Computed values

a 3-layer stack of WSe2 in AbA CaC AbA stacking, sites lettered from the bottom, anions in capitals by r²SCAN+rVV10 (remark: not checked against measurements) → interlayer binding energy Eb per interface 21.63 meV Å⁻²
P_Al in NiAl(100) (Al-terminated, top-plane site) by rev-vdW-DF2 (remark: metastable, as the impurity lies lower away from the site) → vertical offset of P above the highest atoms of the clean substrate -0.10 Å, deviation of the phosphorus atom from the regular lattice position 0.10 Å, P–Ni nearest-neighbour distance 2.34 Å, P–Al nearest-neighbour distance 2.74 Å, net Bader charge of P -0.62 e, maximum host-atom displacement 0.06 Å
NiAs-type NiBi [P63/mmc], r2SCAN structure by r²SCAN + spin-orbit coupling + Boltzmann transport with a constant mean free path (remark: not checked against measurements) → transverse Lorentz-force magnetoresistance Δρ/ρ (mean over three axes, B × MFP = 100 T nm) 1.0 %, transverse Lorentz-force magnetoresistance Δρ/ρ (mean over three axes, B × MFP = 1000 T nm) 34 %, longitudinal orbital MR (three-axis average, field × mean free path = 100 T nm) 0.34 %, longitudinal orbital MR (three-axis average, field × mean free path = 1000 T nm) 11 %
rutile TiO2, (111) film, in-plane lattice parameters shifted 25% of the way to those of IrO2, space group C2/m, axes a ≤ b as in the ideal rutile cell by r²SCAN+rVV10 (remark: not checked against measurements; its symmetry isn't settled; from finite fields, so perhaps 2-3% low) → high-frequency dielectric constant along a 6.35, ε∞ (E ∥ b) 6.35, clamped-ion dielectric constant in the c direction 7.60
Ru (0001), bare, reaction Ru(dmbd)(CO)3 → C9H9O3Ru* + H* (by C-H scission; Ru(dmbd)(CO)3 = tricarbonyl(2,3-dimethylbutadiene)ruthenium) at a full inhibitor layer of 3-hexyne (bound by hexyne → C6H9* + ½ H2; 3.2 per nm²), less one molecule per cell,, surface cell area 1.57 nm², p = 10 Pa by transition-state theory on optB88-vdW//r²SCAN+rVV10 (remark: not checked against measurements; a product has no bond to the surface, and might desorb; assumes that the H is carried off; with estimated vibrations) → lg(r_net / s⁻¹) per site, competing pathways excluded, T = 150 °C -12.9, lg(r_net / s⁻¹) per site, competing pathways excluded, T = 250 °C -11.0, lg(r_net / s⁻¹) per site, competing pathways excluded, T = 350 °C -9.7
polar orthorhombic (Pca21) ZrO2 with Gd on 6.25% of the cation sites and Nb on 6.25% of the cation sites, fully relaxed Zr28Gd2Nb2O64 supercell, one special quasi-random structure by r²SCAN+rVV10 (remark: not checked against measurements) → polycrystalline bulk modulus in the Hill approximation 202 GPa, arithmetic mean of the Voigt and Reuss shear moduli 104 GPa
amorphous La2Si2O7, reaction Si-O + H2O → Si-OH + H-O of one molecule with one Si-O bond, at one 1.61 Å bond picked for a low transition state, with the attacked Si bonded to 4 O, and the leaving O to 1 Si and 2 La at angles of 115° and 144° to the bond by r²SCAN on r²SCAN+rVV10 geometries (remark: the same calculation in r2SCAN+rVV10 missed its lab check on reaction energies; a learned potential made the glass; other bonds change too; the search is unsure in glasses with a metal; the attacked bond doesn't fully break) → energy of reaction from the separated gas molecule and glass, negative when energetically favored 0.13 eV
tungsten disilicide [I4/mmm], freestanding 1.03-nm-diameter nanowire oriented along the [001] direction, 48 atoms per unit cell, composition W16Si32, T = 300 K, transport along the wire axis by r2SCAN (remark: not checked against measurements) → ballistic conductance 6.44 G₀, conductance per unit cross-section in the ballistic limit 0.604 ×10¹⁵ S/m², per-area ballistic conductance ratio (G/A)/(G/A)_bulk 4.48, σ/σ_bulk in the constant relaxation time approximation with τ = τ_bulk 2.51
monoclinic (P21/c) Hf0.5Zr0.5O2 with Ba on 6.25% of the cation sites and compensating vacancies on 3.12% of the O sites, stress-free, one quasi-random Hf15Zr15Ba2O62 cell by HSE06 (remark: not checked against measurements) → mean electronic dielectric constant 4.35
•Si≡(Ge,O,Si) dangling bond near the interface of the HfO2/SiO2/Si0.75Ge0.25(001) stack with the Si0.75Ge0.25 strained to Si, 0.6 Å below interface 1 on the Si0.75Ge0.25 side, top SiO2/Si0.75Ge0.25(001) interface by TASK (remark: one site in one model; the same calculation in HSE06 failed its lab check on Si and SiC) → thermodynamic charge-state transition energy (+1/0) from the valence band top of Si0.75Ge0.25 0.04 eV
a-Al2O3 with 7.2 OH groups per nm² after chemisorption of Ru(PhEt)(Et-chd) at a surface O-H site to form O-Ru(PhEt)(Et-chd·H)*, reaction Ru(PhEt)(Et-chd·H)* + H2 → RuH(PhEt)(Et-chd·H)* + H* (with that H on an atom that held the fragment), surface cell area 1.11 nm² by r²SCAN+rVV10 (remark: not checked against measurements; a lower path may exist; one patch of a glass that a learned potential made; the adsorbed and transition states count from slightly different forms of the surface; the reference surface relaxed to a lower form; the slab has a lower form; the surface rearranged as it relaxed) → activation barrier relative to the adsorbed state 0.87 eV
indium zinc oxide (amorphous, 1 In per 3 Zn), Zn atom (bonded to 4 O; 2.38 Å from the defect) at interstitial H (charge -1; as a hydroxyl; nearest metals Zn at 2.2 Å, Zn at 2.4 Å, Zn at 2.4 Å, In at 2.6 Å and Zn at 2.7 Å) by r2SCAN (remark: not checked against measurements; a learned potential made the glass; it may ionize in a larger cell; metals trap two of the electrons, and in HSE06 such forms are almost never as stable as charge +1; includes a lasting rearrangement of the glass; without the cell's charged background, about 0.2 eV higher per unit of positive charge; with the core hole its sign may differ) → Zn 1s binding energy shift in the initial-state approximation, relative to the Zn mean in the pristine film -0.11 eV, initial-state zinc 1s core-electron binding energy minus that of the same atom without the defect -0.08 eV
AlF2(C2H4)⁺ + F + 2e⁻ channel in electron ionization of gaseous AlF3(C2H4) by CCSD(T)//ωB97X-D3(BJ) (remark: not checked against measurements) → 0 K thermochemical limit for the reaction 13.70 eV
aqueous-phase Si–N bond cleavage by H2O, assisted by H3PO4, at the Si(NH2)2-NH linkage of the ring Si(NH2)2NH(SiH2NH) (cluster model of silicon nitride), associative pathway, 3 additional explicit waters, etchant concentration 1 mol/L by ωB97M-V/C-PCM//B3LYP-D4 (remark: this method missed its lab check; the change with temperature is unreliable; probably overstates the barrier, as another protonated group would leave first; another path, with a much lower barrier, may be taken instead; ωB97M-V's Si-N barriers are far below those from measured etch rates) → log10(k_Eyring/s⁻¹) per bond at 80 °C with 1 mol/L etchant -1.8, log10(k_Eyring/s⁻¹) per bond at 160 °C with 1 mol/L etchant 1.0
a-InGaZnO (In:Ga:Zn = 3:1:2), In atom (bonded to 6 O; 3.75 Å from the defect) at interstitial H (charge -1; as H on metal; nearest metals Zn at 1.8 Å, In at 1.8 Å, Ga at 2.3 Å, Zn at 2.6 Å and In at 3.5 Å) by r2SCAN (remark: such values missed their lab check, which had only other elements; a learned potential made the glass; usually not the lowest form at this charge) → C_Q (e²qQ/h) of ¹¹⁵In -64 MHz, EFG tensor asymmetry 0.57
the gas-phase dissociation IrOBr3⁻ → IrBr3⁻ + O by ωB97M-V//ωB97X-D3(BJ) (remark: not checked against measurements; unsure, as CCSD(T) disagrees; a ground state's spin is unsure) → fragmentation energy at 0 K 3.93 eV
protolytic elimination of HF from WF6 + H2O2 to form W(OOH)F5 in the gas phase by transition-state theory with Eckart tunneling on r²SCAN-D4//ωB97X-D3(BJ) (remark: the same calculation in ωB97M-V missed its lab check on rates) → log₁₀ of the second-order rate constant (cm³ molecule⁻¹ s⁻¹) in the infinite-pressure limit at 100 °C -22.7, log₁₀ of the second-order rate constant (cm³ molecule⁻¹ s⁻¹) in the infinite-pressure limit at 200 °C -20.8, log₁₀ of the second-order rate constant (cm³ molecule⁻¹ s⁻¹) in the infinite-pressure limit at 300 °C -19.5, log₁₀ of the second-order rate constant (cm³ molecule⁻¹ s⁻¹) in the infinite-pressure limit at 400 °C -18.6
amorphous InGaZnO4 with a low mass density of 5.53 g cm⁻³, O atom (bonded to 1 Ga and 2 Zn at 1.83 to 1.96 Å), pristine structure from quench run 2 by r2SCAN (remark: such values missed their lab check; a learned potential made the glass) → C_Q(¹⁷O) 3.04 MHz, EFG tensor asymmetry 0.43
isolated Zn atom dissolved in low-density a-SiO2, charge state 0, averaged over cells by DD-PBE0 on r²SCAN geometries (remark: not checked against measurements; the glass is a bond-switching model) → Em for migration 10 Å away from the lowest-energy site 0.37 eV
Co (0001), bare, reaction Hf(NMe2)4 → Hf(NMe2)3* + NMe2* (Hf(NMe2)4 = tetrakis(dimethylamido)hafnium) at a full inhibitor layer of (dimethylamino)trimethylsilane (bound by SiMe3(NMe2) → SiC5H14N* + ½ H2; 2.0 per nm²), surface cell area 1.47 nm² by rev-vdW-DF2//r²SCAN+rVV10 (remark: not checked against measurements; a structure isn't fully relaxed; from a constrained structure, not a true saddle; the inhibitors move aside, over an unknown barrier) → ETS relative to the separated reactants 1.56 eV, activation barrier relative to the adsorbed state 2.28 eV
gas-phase reaction La(NEt2)3 → La(NEt2)2 + NEt2 by ωB97M(2)//PBE0-D3(BJ) (remark: not checked against measurements) → BDE at 298 K 334.4 kJ/mol
amorphous Ga-Zn oxide (Ga:Zn = 5:1), Ga atom (bonded to 5 O; 2.79 Å from the defect) at interstitial H (charge +1; as a hydroxyl; nearest metals Ga at 2.4 Å, Ga at 2.6 Å, Ga at 2.6 Å, Ga at 2.8 Å and Ga at 3.4 Å) by r2SCAN (remark: not checked against measurements; a learned potential made the glass; includes a lasting rearrangement of the glass; without the cell's charged background, about 0.2 eV higher per unit of positive charge; with the core hole its sign may differ) → Ga 1s binding energy shift in the initial-state approximation, relative to the Ga mean in the pristine film -0.43 eV, initial-state gallium 1s core-electron binding energy minus that of the same atom without the defect -0.05 eV
a 4-atom W cluster on monolayer 1T-HfS2 by r²SCAN+rVV10 (remark: this method missed its lab check; reactions weren't searched for, so a lower one may exist) → relative energy of the surface-bond-cleaving geometry versus the lowest-lying intact geometry -3.31 eV
interstitial H near the interface of Al2O3 on GaN(0001), 5.1 Å into the GaN from interface 2, the N face, (000-1), of GaN against Al2O3, bonded to 1 N at charge +1, bonded to 3 Ga at charge -1 by TASK (remark: one site in one model; one charge is only metastable; the same calculation in HSE06 missed its lab check) → thermodynamic charge-state transition energy (+1/0) from the valence band top of GaN 3.44 eV
(100) HfF4 with one additional HfF4 unit, reaction Hf* + 4 F* + 4 Hhfac(g) → Hf(hfac)4(g) + 4 HF(g) at the added Hf atom (originally bonded to 6 F), 1.52 nm² supercell by RPBE//r²SCAN+rVV10 (remark: r2SCAN+rVV10 missed its lab check on which materials etch) → energy change of the overall reaction per etched atom 1.18 eV
*SiHCl3 → *SiCl3 + *H over Rh(211) by RPBE//rev-vdW-DF2 (remark: it probably has a faster way to split; further bonds break past the saddle) → apparent activation energy relative to the gas-phase reactant 0.40 eV
bare TiN(100), WF6 adsorbed on a full inhibitor layer of aniline (bound by aniline → C6H6N* + ½ H2; 4.5 per nm²), less one molecule per cell,, 1.78 nm² cell, gas at 10 Pa by transition-state theory on r²SCAN+rVV10 (remark: not checked against measurements; it binds more strongly between the inhibitors; the adsorbed precursor is ionized, so this holds only at about one per cell; with estimated vibrations) → log10 of the equilibrium site occupancy (fraction of sites) by the intact molecule at 400 °C, neglecting reactions -7.0
carbon [Fd-3m], substitutional hafnium dopant, N↑ − N↓ equivalent to 0 μB at q = 0 and 1 μB at q = -1 by DD-r²SCAN → mass-weighted lattice relaxation ΔQ between the 0 and -1 charge states 5.85 amu^½ Å, largest shift in atomic position between the relaxed 0 and -1 charge states 0.41 Å
Si-face 4H-SiC(0001) with 1 ML of H in on-top sites, O atom (in OH; bonded to H, and to Si of the surface) of reacted atomic O (turned into OH (with H from the slab, on Si)), θ = 1.02 nm⁻² by PBEsol ΔSCF on r²SCAN+rVV10 geometries (remark: not checked against measurements; other products may be lower) → O 1s core-level shift with respect to O bound to 2 H atoms in gaseous H2O -2.61 eV
Cu (111), bare, reaction [C5HF6O2]* + Hf(NMe2)4 → NMe2* + [C5HF6O2]Hf(NMe2)3* (Hf(NMe2)4 = tetrakis(dimethylamido)hafnium) at a full inhibitor layer of hexafluoroacetylacetone (enol) (bound by Hhfac → C5HO2F6* + ½ H2; 2.7 per nm²), surface cell area 1.48 nm² by r²SCAN+rVV10 (remark: not checked against measurements; from a constrained structure, not a true saddle) → ETS relative to the separated reactants 1.03 eV, activation barrier relative to the adsorbed state 1.67 eV
gaseous Sb(vinyl)2, name: divinylantimony by CCSD(T)//ωB97X-D3(BJ) (remark: not checked against measurements) → vertical ionisation energy (VIE) 7.21 eV, adiabatic IP 7.21 eV, EA_vert 1.20 eV, AEA 1.35 eV, negative-ion vertical detachment energy 1.32 eV
bare monoclinic HfO2(001), Br atom (bonded to Hf of the surface; accepting an H bond from O) of reacted HBr (split into Br (on Hf) and H (on O)), coverage 0.95 per nm² by HSE06 ΔSCF on r²SCAN+rVV10 geometries (remark: its lab check passed, but had no case like this; the surface is metastable, as it has a lower form; other products may be lower) → BE(Br 3d5/2) relative to E_vac of the surface prior to adsorption (single-line experimental calibration) 74.73 eV